[r2SCAN+SOC] Au6AgIn3 (P2_1/m): density of states within about 0.4 eV of the Fermi level = 0.289 states/eV per atom
[GGA-PBEsol] 2H epsilon-gallium monoselenide, point defect Hf_Ga (site 1 of 2), 1 of 16 replaced (remark: doubtful: it includes the strain energy of another functional's geometry): substitution energy = 0.80 eV
[GGA-PBEsol] Ru2RhAl3 (P4/mmm), (110) slab, t_film = 4.2 Å: work function = 4.82 eV
[MACE-MPA-0 (machine-learned potential)] Ti8C4N3O (R-3m), neutral O interstitial, 32-atom cell, from the pure elements: defect formation energy = 0.77 eV
[GGA-PBEsol] Y3Al4Ge2 (P31m), point defect Sb_Ge, 1 of 6 replaced: density of states within about 0.4 eV of the Fermi level = 0.408 states/eV per atom
[r2SCAN+D3(BJ)-ATM] ilmenite CdSnO3 (R-3), N substituting for O, 1 in 24 (remark: doubtful: it includes the strain energy of another functional's geometry): substitution energy = 4.80 eV
[HISS] Pb2STe (C2/m), (001) surface, 21.5 Å film: computed band gap = 1.05 eV
[OFR2] Ga2Al2BAs5 (R3m), (11-20) slab, t_film = 7.8 Å (remark: doubtful: it includes the strain energy of another functional's geometry): surface energy = 0.67 J/m²